r2SCAN predicts that a (10-12)-oriented surface of hexagonal In2Eu (P63/mmc) has a work function of 3.52 eV.

r2SCAN, against HSE06's band edges gives Fe incorporated on the Ga sublattice (Fe_Ga) in monoclinic strontium gallate (SrGa2O4) (P21/c) a defect's donor level, below the conduction-band bottom of 3.33 eV, a defect's acceptor level, above the valence-band top of 4.54 eV and a defect's deepest level, from the nearer band edge of 1.61 eV.

HSE06 gives monoclinic ScBaNaSi2O7 (P21/m) a computed least direct gap of 6.44 eV.

r2SCAN gives triclinic Ti9ScN9 (P-1) (anion: N) an energy of hydrolysis to NH3 of -2.37 eV per H₂O.

r2SCAN gives SrCu9Si4 (I4/mcm) a formation energy of -0.24 eV per atom.

r2SCAN gives orthorhombic Ga3LaBaO7 (Cmm2) a density of 5.47 g/cm³, an energy above competing phases of -7 meV/atom and a cohesive energy of 5.51 eV/atom.

r2SCAN+rVV10 gives triclinic SbTeSe4 (P-1) a share of the equilibrium shape on its main form of face of 30 %, an elongation of the equilibrium shape of 1.38 and a sphericity of the equilibrium shape of 0.86.

DD-r2SCANH with spin-orbit coupling gives orthorhombic K2TeSe2 (Cmc21) an excess of the least direct gap over the band gap by DD-r2SCANH of 0.15 eV.

r2SCAN+rVV10 predicts that Pb7Sn8NbTe16 (Cm) (remark: the magnetic order is undecided) has a largest atomic moment of 2.04 μB, a magnetisation of 0.03 T, a size of the spin polarisation at Fermi level of 42 % and a lead of parallel spins over the best other order of 2 meV per magnetic atom.

r2SCAN predicts that a (10-14)-oriented surface of magnesite (magnesium carbonate) has a surface energy of 0.63 J/m².

r2SCAN+rVV10 gives Bi4Cu4Se9 (Pnma) a bulk modulus of 50 GPa.

optB86b-vdW gives monoclinic SnSe3 (P21/m) a magnetic moment of 0.00 μB per atom.

PBEsol gives a (0001)-oriented surface of hexagonal InV2N (P63/mmc) a surface energy of 1.72 J/m².

r2SCAN gives tetragonal PtCeSi (I41md) a computed band gap of 0.00 eV. As measured, it has a band gap of 0 eV (a metal, no gap).

r2SCAN gives a (100)-oriented surface of tetragonal In4Ba9 (I4/m) a surface energy of 0.40 J/m².

r2SCAN predicts that hexagonal BiRh36Ni23La12 (P-6m2) has a shear modulus of 69 GPa and a Young's modulus of 184 GPa.

HSE06, as a correction to r2SCAN+rVV10 predicts that a (110)-oriented surface of tetragonal GaBe2CuS4 (I-42m) (remark: from the mean of two faces 0.3 eV apart) has an ionisation energy by HSE06 of 6.32 eV and an electron affinity by HSE06 at the most stable face of 2.92 eV.

HSE06 gives La7Ta8VO8N16 (P1) a computed band gap of 2.07 eV.

r2SCAN predicts that FeB-type hafnium monoboride has a shear modulus of 174 GPa and a Young's modulus of 406 GPa.

r2SCAN predicts that Lu2ZrO5 (C2/c) has a density of 7.90 g/cm³, an energy above competing phases of 66 meV/atom and a cohesive energy of 7.33 eV/atom.

r2SCAN predicts that trigonal ZnMgSeS (P3m1) has a volume of 22.8 Å³ per atom.

r2SCAN gives tetragonal Ga3Ni4Mn (P4/mmm) a magnetic moment of 0.00 μB per atom.

the study of a defect (r2SCAN, against HSE06's band edges, with one trapped carrier's self-interaction removed) predicts that Mg incorporated on the Y sublattice (Mg_Y) in pyrochlore yttrium digermanate has a defect's formation energy in mid-gap, under the growth that favours it of 0.15 eV.

HSE06 predicts that monoclinic RuBaO4 (P21/c) has a computed least direct gap of 2.50 eV.

r2SCAN gives the (001) surface of Ca3LaMn2O8 (Amm2) a surface energy of 1.02 J/m².

r2SCAN gives interstitial Si in Zr2InN (P63/mmc) a binding energy of one added Si atom of -2.05 eV, a volume that one added Si atom takes up of 9.3 Å³ and a change of the cell's net moment with one Si atom added of 0.00 μB.

PBEsol predicts that the (21-30) surface of WC-type ZrSe (P-6m2) has a surface energy of 1.70 J/m².

r2SCAN predicts that interstitial Co (Co_i) in tetragonal RuNb2B2 (P4/mnc) (remark: with the framework broken) has a binding energy of one added Co atom of -4.67 eV.

r2SCAN+rVV10 predicts that hexagonal Al3NiTm3Si2 (P-62m) has an elongation of the equilibrium shape of 1.2, a flatness of the equilibrium shape of 1, a share of the equilibrium shape on its main form of face of 47 %, a mean surface energy of the equilibrium shape of 1.64 J/m², a formation energy of a 5 nm particle of -0.571 eV per atom and a sphericity of the equilibrium shape of 0.96.

r2SCAN+rVV10 predicts that a (100)-oriented surface of orthorhombic CdBiCsTe3 (Cmcm) (atoms: as cut) (remark: a learned potential puts a cut that couldn't be used 0.05 J/m² lower) has a semilocal ionisation energy of 5.09 eV and a semilocal electron affinity of 4.06 eV.

r2SCAN+rVV10 gives tetragonal Al5AgTe8 (P-42m) a density of 4.81 g/cm³, an energy above competing phases of 9 meV/atom and a cohesive energy of 3.46 eV/atom.

HSE06 (on a learned potential's structures, which DFT didn't relax again where its forces were small, with any size correction from that potential's own relaxations, and in HSE06's lattice) predicts that monoclinic magnesium wolframate (ion: H, by: interstitial, directions: 3) has a migration barrier for interstitial H in all three directions, by HSE06 of 1.271 eV.